Calculated properties

formula	case	method	remark	result
clean Si(111)-(2×2) adatom reconstruction	reaction GeH3SiH3(g) → GeH3* + SiH3* (dissociative adsorption; GeH3 goes to the Si adatom and SiH3 to the Si rest atom) at an adatom and the nearest rest atom (bare Si and bare Si), A = 1.54 nm² per surface cell	HSE06-D3(BJ)//r²SCAN+rVV10	not checked against measurements	ΔE_ads before reaction (negative if bound) -0.56 eV; reaction energy from separated reactants to product -2.46 eV
hydroxylated α-cristobalite SiO2(101) (single silanols, 4.9 OH/nm²)	reaction O-H* + Si3H8 → O-SiH2(SiH3)* + SiH4 (first ligand exchange), in-plane supercell area of 1.63 nm²	r²SCAN+rVV10	not checked against measurements	pre-reaction adsorption energy (negative = energetically favorable) -0.49 eV; ΔE from infinitely separated reactants to infinitely separated products -0.94 eV; reaction energy at the best site found, after byproduct desorption and relative to the separated reactants -1.01 eV; energy of the adsorbed products relative to the separated reactants, prior to desorption -1.17 eV; energy cost of releasing the product molecule from the surface into the gas phase 0.23 eV
clean Ge(111)-2×2 with adatoms	reaction SiH3Cl(g) → SiH2Cl* + H* (dissociative adsorption; SiH2Cl goes to the Ge rest atom and H to the Ge adatom) at an adatom and the nearest rest atom (bare Ge and bare Ge), 1.66 nm² cell	r²SCAN+rVV10	not checked against measurements	ΔE_ads before reaction (negative if bound) -0.34 eV; reaction energy from separated reactants to product -0.16 eV; ΔE_rxn from the separated reactants to the product, at the most favourable site found -0.88 eV